ordered In0.5Ga1.5O3 (space group Cm, monoclinic), +3% (001) biaxial strain
functional: DFT-PBE
a: 13.19 angstrom
b lattice parameter: 3.273 angstrom
c-axis length: 5.924 angstrom
density: 5.608 g/cm^3
mean nearest-neighbour (NN) spacing: 1.922 angstrom
shortest Ga nearest-neighbour distance: 1.844 angstrom